GGA-PBEsol predicts that monoclinic VMo3B4 (Pm) has a density of electronic states g(E) within roughly 0.4 eV on either side of the Fermi level of 0.507 states/eV per atom, a Voigt–Reuss–Hill shear modulus of 182.6 GPa, a Hill-averaged Young's modulus of 459.8 GPa, a largest normal-mode wavenumber at the simulation cell's Brillouin-zone center of 733.3 1/cm, an energy of mixing ΔE_mix (reference states: VB and MoB, both in space group Pnma) of -11.59 meV atom⁻¹ and a ν_H of 0.259.

HSE predicts that Mg substituting for Ga (site 1 of 2) in GaB2P3 (P3m1) (1 in 8) (remark: doubtful: it includes the strain energy of another functional's geometry) has a substitution energy of 0.2 eV.